clean GaAs(110) slab, surface As atom (bonded to 3 Ga, and to Ta of the adsorbate; 0.2 Å below the adsorbate-free surface's top heavy atom) beside intact adsorbed TaCl5, 0.74 nm⁻² coverage by PBEsol ΔSCF on r2SCAN+rVV10 geometries (remark: its lab check passed, but had no case like this) => As 3d5/2 core-level shift with respect to the substrate line 0.13 eV